Simulation summary

Q: What does a mean-field microkinetic model on rev-vdW-DF2 (worse than guessing on published processes) give for thermal ALD of Ir on Ir(111) from Ir(Me-amd)(CO)2, then AlH3(N(CH3)3) (doses: 10 Pa for 2 s then 100 Pa for 10 s, with 5 s purges, Me-amd: N,N'-dimethylacetamidinate) (remark: this model missed its lab check; the model has no sink for the precursor's carbon, so any that stays limits growth; by-products leave only because the model's crowding weakens their binding; the cycles deposit an excess of the co-reactant's metal, off the film's composition, with solid AlN favoured; the co-reactant alone keeps depositing its own metal)?
A: The net Ir growth per cycle (300 °C) is 25 atoms/nm².

Task: estimate the r2SCAN result for the lithium–tin complex (Li_Zn–Sn_Ga) in InGaZnO4 (space group P2/m) (row-ordered Ga/Zn, charge state 0) (remark: such values missed their lab check).
Answer: initial-state O 1s binding-energy shift from the perfect crystal (one atom 3.3 Å from the defect's centre) -0.54 eV and initial-state O 1s binding-energy shift from the perfect crystal (one atom 3.5 Å from the defect's centre) 0.42 eV

Task: estimate the r2SCAN result for a free-standing 1.23 nm thick (111) film of CoSi2 (space group Fm-3m) (12 atomic layers, both faces Si-terminated and cut 0.77 Å above the next Co layer, with 8.2 O atoms/nm² adsorbed in an ordered layer on the top face, 300 K, current along [10-1], by projection on atomic spheres).
Answer: share of the ballistic conductance (layer 12 from the top, Si) 4.2 %

Q: What does B2GP-PLYP-D3(BJ)//ωB97X-D3(BJ) give for the gas-phase DEA reaction SeOBr + e⁻ → SeBr⁻ + O (remark: not checked against measurements)?
A: The thermochemical threshold energy at 0 K is 1.39 eV.

Task: estimate the rev-vdW-DF2 result for an ordered monolayer of the aminosilane C16H37NSi (O-H* + R-SiMe2(NMe2) → O-SiMe2R* + HNMe2, R = dodecyl) on α-cristobalite SiO2(101) with 4.9 single silanols per nm² (2.45 molecules per nm², 2 per cell) (remark: not checked against measurements).
Answer: reaction energy per molecule (from the uncoated surface and the gas, negative if favourable) -1.53 eV and reaction energy per area (from the uncoated surface and the gas, negative if favourable) -3.8 eV/nm²

Q: What does HSE06+rVV10 on r²SCAN+rVV10 geometries give for single Zr atom on unsupported 1H-phase MoS2 monolayer with a pore left by removing one Mo and its full shell of six S (adsorption geometry, 74-atom sheet under periodic boundary conditions)?
A: The highest filled level relative to the vacuum (on the atom's side) is -6.01 eV and the lowest empty level relative to the vacuum (on the atom's side) is -5.43 eV.

Task: estimate the r²SCAN+rVV10 result for Hf0.5Zr0.5O2:Y (Pca2₁, 6.25% cation-site substitution, 1.56% of O sites vacant for charge balance) (film orientation (001), +1% biaxial strain, Hf15Zr15Y2O63 simulation cell, one quasi-random structure).
Answer: mean Bader charge of Y 2.24 e, mean Bader charge of Hf 2.73 e, mean Bader charge of Zr 2.69 e and mean Bader charge of O -1.36 e

Q: What does transition-state theory on r²SCAN+rVV10 give for the reaction [C4H7O]* + Ru(PhEt)(Et-chd) → [C4H7O]Ru(PhEt)* + Et-chd (Ru(PhEt)(Et-chd) = (1-ethyl-1,4-cyclohexadiene)(ethylbenzene)ruthenium) at a full inhibitor layer of butanal (bound by butanal → C4H7O* + ½ H2; 3.8 per nm²), less one molecule per cell, on bare Ru(0001) (1.57 nm² cell, gas at 10 Pa) (remark: not checked against measurements; from a constrained structure, not a true saddle; with estimated vibrations)?
A: The Arrhenius activation energy of the reaction from the adsorbed state (250 °C) is 1.53 eV, the log10 of the prefactor of the reaction from the adsorbed state in s⁻¹ (250 °C) is 15.0, the log10 of the rate constant of the reaction from the adsorbed state in s⁻¹ (250 °C) is 0.2 and the log10 of the reaction probability per collision (250 °C) is -10.5.

Task: estimate the rev-vdW-DF2 with spin-orbit coupling result for monolayer SnS2 on a polar monolayer of CuInP2Se6 (√3×√3 on 1×1 cells, rotated by 30°, the polar layer strained to fit, the polar layer's dipole towards SnS2, which lies on its side with the Cu) (remark: not checked against measurements).
Answer: valence band maximum relative to the vacuum above (at Γ in the supercell's folded zone) -5.691 eV, share of the valence band maximum on layer 1 from the bottom 99 %, share of the valence band maximum on layer 2 from the bottom 1 %, conduction band minimum relative to the vacuum above (at M in the supercell's folded zone) -5.405 eV, share of the conduction band minimum on layer 1 from the bottom 9 % and share of the conduction band minimum on layer 2 from the bottom 91 %

Q: What does r²SCAN+rVV10 give for an Al atom (in CH3AlCl; bonded to C and Cl, and to 3 Rh of the surface) of reacted AlMe2Cl (split into CH3AlCl (on Rh) and CH3 (on Rh)) on bare Rh(111) (coverage 1.01 per nm²) (remark: other products may be lower)?
A: The bond length Al-C is 1.95 Å, the bond length Al-Cl is 2.27 Å, the shortest bond length Al-Rh (to the surface) is 2.41 Å, the longest bond length Al-Rh (to the surface) is 2.86 Å and the height above the adsorbate-free surface's top heavy atom is 2.1 Å.

Q: What does HSE06 (partly with r²SCAN force constants) + T-matrix and Boltzmann transport give for a gold atom occupying a tin lattice site (Au_Sn) in rutile SnO2 (charge state +1, free-carrier scattering neglected, defect concentration 1 × 10²⁰ cm⁻³, directionally averaged) (remark: the same calculation in r2SCAN missed its lab check on dopants that give free carriers; the defect's scattering is probably a little low)?
A: The lattice thermal conductivity at 200 K is 63.5 W/(m K), the lattice thermal conductivity at 400 K is 29.9 W/(m K) and the lattice thermal conductivity at 600 K is 19.5 W/(m K).

Task: estimate the r2SCAN result for an O atom (bonded to 1 In and 3 Zn; 3.68 Å from the defect) at interstitial H (charge +1; as a hydroxyl; nearest metals Ga at 2.3 Å, Ga at 2.3 Å, Zn at 2.7 Å, In at 2.8 Å and Zn at 3.0 Å) in a-InGaZnO (In:Ga:Zn = 2:1:2) (remark: not checked against measurements; a learned potential made the glass; without the cell's charged background, about 0.2 eV higher per unit of positive charge; with the core hole its sign may differ).
Answer: initial-state O 1s binding-energy shift (relative to its element's mean in the defect-free film) -0.21 eV and initial-state O 1s binding-energy shift (relative to the same atom without the defect) 0.06 eV